Simulation summary

RPBE on r2SCAN geometries predicts that the recoil ejection of HfCl2 from the surface of chlorine-modified monoclinic HfO2(-111) (formerly bare, O substituted by 2 Cl, 0.8 per nm²) (outward normal recoil on the HfCl2 moiety as a whole, bridging ligands shared with neighbours included, surface coordination 5 Hf-O/3 Cl-Hf, Hf 1.77 Å down from the highest atom, 1.31 nm² surface cell, 0 K) (remark: not checked against measurements) has a frozen-fragment dissociation energy for loss of neutral HfCl2 of 16.59 eV.